crystal  space group  functional  result
V$_3$CrMn  Cmcm, No. 63  r²SCAN  avg. Bader vol. (V) 11.5 Å3; avg. Bader vol. (Cr) 13.4 Å3; avg. Bader vol. (Mn) 14.7 Å3
Mg$_5$Pt$_3$  I4/mcm, No. 140  r²SCAN  Bader partial charge averaged over Mg sites 1.57 e; Bader partial charge averaged over Pt sites -2.62 e
LaAuBi$_2$  P4/nmm, No. 129  r2SCAN+rVV10  formation energy -0.73 eV/atom
C$_{12}$H$_8$Cl$_2$CuN$_4$  P2$_1$/c, No. 14  HSE  largest sphere-integrated Cu moment magnitude 0.69 μ_B
NiSnS  P2$_1$3, No. 198  r²SCAN  interband contribution to ε$_2$ at 3 eV 17; interband contribution to ε$_2$ at 5 eV 10
C$_{16}$H$_{20}$Mo$_6$N$_6$O$_{22}$Zn  P-1, No. 2  r2SCAN+rVV10  d$_{NN}$(O–H) 0.97 angstrom; d$_{NN}$(N–H) 1.02 angstrom; d$_{NN}$(C–H) 1.08 angstrom; d$_{NN}$(C–N) 1.34 angstrom; shortest C–C bond length 1.37 angstrom; d$_{NN}$(Mo–O) 1.70 angstrom
Cs$_4$HfSe$_4$  I-42m, No. 121  HSE  calculated minimum direct band gap 3.69 eV; calculated electronic band gap E$_g$ with SOC included 3.62 eV; calculated direct gap E$_g$,dir with spin-orbit coupling included 3.62 eV
Ba$_2$CaSn$_6$  P-3m1, No. 164  r²SCAN  unscreened Drude plasma energy 3.91 eV; lowest bare plasma energy over all polarisations 2.02 eV; lowest plasmon excitation energy 11.05 eV; α$_s$ (opaque sample) 41 %; luminous transmittance T$_{lum}$ for a 10 nm thin film 23 %; bandwidth of hyperbolic dispersion 0.19 eV
FeCo6Ga  P-6m2  r²SCAN  shortest Co–Co bond length 2.48 angstrom; d$_{NN}$(Co–Ga) 2.51 angstrom; d$_{NN}$(Fe–Co) 2.51 angstrom
Ta2Co2Al  P4/mbm  r²SCAN  Co-site μ$_{spin}$ magnitude (incl. SOC) 0.86 μ_B
Ba$_7$In$_3$N$_2$  Cmmm, No. 65  r²SCAN  mass per unit volume 5.27 g cm⁻³
LiSO3Br  C2/m  r²SCAN  non-SOC r2SCAN band gap 3.94 eV